Σ3 (11$\bar{1}$)/($\bar{1}$$\bar{1}$5)[1$\bar{1}$0] asymmetric tilt grain boundary in fcc Ag by r2SCAN + Landauer transport (remark: this method missed its lab check; a lower structure may exist; may depend on the cell's size; the boundary is a wide layer) => specific resistance 0.146 fΩ m², mean electron reflection probability 11.3 %, Landauer conductance divided by cross-sectional area 0.7702 ×10¹⁵ S/m²
Σ21 (541)[-111] symmetric tilt grain boundary in bcc W by r2SCAN + Landauer transport (remark: this method missed its lab check; may not be converged) => specific resistance 1.33 fΩ m², mean electron reflection probability 52.2 %, Landauer conductance divided by cross-sectional area 0.3913 ×10¹⁵ S/m²
(3 3 10)/[1$\bar{1}$0] STGB in C11b WSi$_2$ by LAK + Landauer transport (remark: the same calculation in r2SCAN missed its lab check on pure metals' clean boundaries; sensitive to the cell, as the crystal has few channels) => specific resistance 9.88 fΩ m², mean electron reflection probability 59.1 %, Landauer conductance divided by cross-sectional area 0.05977 ×10¹⁵ S/m²
D022 Al3Nb(112) / 7.3 O atoms per nm² / D022 Al3Nb(112) junction, layers listed bottom to top, parallel close-packed rows, the two electrodes aligned by r2SCAN + Landauer transport (remark: this method missed its lab check on sharp joins of pure metals; an idealized interface; sensitive to the cell, as the crystal has few channels; it has moments that may be an artifact) => specific resistance 11.7 fΩ m², mean electron reflection probability 53.9 %, Landauer conductance divided by cross-sectional area 0.04627 ×10¹⁵ S/m²
Al-terminated θ-CuAl2(110) / 4 atomic planes of hcp Ti(0001) / Al-terminated θ-CuAl2(110) junction, bottom-up layer order, 1:3:1 surface-cell ratio, up to 3.7% applied strain, close-packed rows parallel by LDA + Landauer transport (remark: the same calculation in r2SCAN missed its lab check on sharp joins of pure metals; an idealized interface; its magnetic state is unsure) => specific resistance 3.47 fΩ m², mean electron reflection probability 76.5 %, Landauer conductance divided by cross-sectional area 0.2203 ×10¹⁵ S/m²
Σ = 11 (113) symmetrical [1$\bar{1}$0] tilt boundary in f.c.c. rhodium by PBEsol + Landauer transport (remark: the same calculation in r2SCAN missed its lab check) => specific resistance 0.201 fΩ m², mean electron reflection probability 32.1 %, Landauer conductance divided by cross-sectional area 1.593 ×10¹⁵ S/m²
bcc-W(110)/rs-TiN(111)/bcc-W(110) with an N-terminated, 3-atomic-layer TiN film, bottom-up layer order, 10:9:10 surface-cell ratio, up to 1.3% applied strain, close-packed rows parallel by PBEsol + Landauer transport (remark: the same calculation in r2SCAN missed its lab check on sharp joins of pure metals; an idealized interface) => specific resistance 2.53 fΩ m², mean electron reflection probability 69.3 %, Landauer conductance divided by cross-sectional area 0.2742 ×10¹⁵ S/m²
symmetric tilt grain boundary in hcp Os with tilt axis [1$\bar{1}$00] and grain boundary plane (11$\bar{2}$6) by LAK + Landauer transport (remark: the same calculation in r2SCAN missed its lab check) => specific resistance 0.804 fΩ m², mean electron reflection probability 53.9 %, Landauer conductance divided by cross-sectional area 0.6709 ×10¹⁵ S/m²